DFT results

ScTi3 (space group Cmcm); DFT-HSE06 (remark: doubtful: it includes the strain energy of another functional's geometry); E_f: 0.06 eV per atom
rhombohedral ZnMgBa₆Se₈ (space group R32); HISS+SOC; C33: 66.99 GPa; C44: 17.68 GPa; polycrystalline Poisson's ratio ν (Hill average): 0.267; longitudinal acoustic velocity (polycrystalline average): 3.680 km s⁻¹; transverse wave speed cT in a polycrystalline solid: 2.074 km s⁻¹; Debye temperature from elastic constants: 214.5 K